DFT results

Calculations on the aqueous oxidation of the Si-C bond of Si(OSiH3)2(OH)-CH3 (a cluster model of a low-k organosilicate) by H2SO5 (3 further explicit waters, etchant at 1 mol/L, its parts already together, multistep oxidation) with ωB97M-V/SMD//B3LYP-D4 (remark: this method missed its lab check; the change with temperature is unreliable; B3LYP-D4 and ωB97M-V disagree, so the saddle may be misplaced; probably too high, as this functional overestimates saddles with a long O-O bond) yield a Gibbs free energy barrier at 80 °C (largest rise from the reactants or any preceding minimum) of 185.6 kJ/mol, a log10 of the pseudo-first-order Eyring rate constant per bond in s⁻¹ at 80 °C and 1 mol/L preassociated etchant of -14.6, a Gibbs free energy barrier at 130 °C (largest rise from the reactants or any preceding minimum) of 196.6 kJ/mol and a log10 of the pseudo-first-order Eyring rate constant per bond in s⁻¹ at 130 °C and 1 mol/L preassociated etchant of -12.5.